Calculations on AlN with dual cation substitution by Be (16.7%) and Ge (16.7%) in the layered-hexagonal (h-BN-type) phase, layers held planar (relaxed lattice parameters and positions (zero stress), one Al32Be8Ge8N48 SQS, no configurational averaging) with HSE06 on r2SCAN+rVV10 geometries (remark: this method missed its lab check) yield a calculated E_gap (counting any defect levels) of 3.04 eV.

Calculations on the binding of the C9H6NO⁻ anion to [Co(H2O)6]²⁺ yielding [Co(C9H6NO)(H2O)4]⁺ + 2 H2O in water (ligand, in any protonation state: 8-hydroxyquinolinate) with PBE0-D3(BJ)/SMD//B3LYP-D4 with 12 explicit outer waters (remark: the same calculation in ωB97M-V/SMD missed its lab check; the method's mean absolute error on like measurements is 3.3 log units) yield a decadic logarithm of the complexation constant at 25 °C of 13.7.

With harmonic transition-state theory on rev-vdW-DF2, we obtain for the reaction Al(CH3CH(CH2)CH3)2Cl* → Al(CH3CH(CH2)CH3)2* + Cl* on Al/Cu-terminated θ-CuAl2(101) (remark: this method missed its lab check on barriers) a log10 kf(200 °C) in s⁻¹ of 12.3, a log10 kf(300 °C) in s⁻¹ of 12.4, a log10 kf(400 °C) in s⁻¹ of 12.5, a 300 °C reverse rate constant per site at unit coverages, log10(k/s⁻¹) of 12.2 and a log10 γ at 300 °C, γ = reaction probability per gas-surface collision of 0.0.

With binary-encounter-Bethe (BEB) theory on G0W0 levels//ωB97X-D3(BJ), we obtain for gaseous InMe(tBu) (name: (tert-butyl)(methyl)indium) (remark: not checked against measurements) a total ionisation cross section σ_ion for 8 eV electrons of 0.257 Å², a total ionisation cross section σ_ion for 10 eV electrons of 0.986 Å², a total ionisation cross section σ_ion for 12 eV electrons of 1.77 Å², a total ionisation cross section σ_ion for 15 eV electrons of 3.98 Å², a total ionisation cross section σ_ion for 20 eV electrons of 8.54 Å² and a total ionisation cross section σ_ion for 30 eV electrons of 14.8 Å².